DFT results

Within LDA, a (100)-oriented AgYS2 surface (No. 10) (6.5 Å thick film) is found to have an E_vac − E_VBM of 5.31 eV.
Within HSE06, a (100)-oriented CuFrO surface (No. 63) (12.2 Å thick film) is found to have a computed E_g (direct) of 1.664 eV.